Calculated properties

* LuSi₂TaO₈ (#82), (001) plane strained biaxially by +2.4%, remaining dimensions unchanged: PBE (remark: doubtful: the k-points may have missed a band edge, or a crossing of bands) electron effective mass m* 4.48 m_0
* Sn₃GeSi₂N₈ (#6), +2% strain along [001], no Poisson relaxation: PBE electron effective mass m* 0.22 m_0
* CaIn₂ (#194): r2SCAN volume per atom 27.1 Å3/atom
* FeSeS (#31), under biaxial strain of -2.4% in the (100) plane: GW (G0W0@PBEsol) theoretical direct band gap 0.989 eV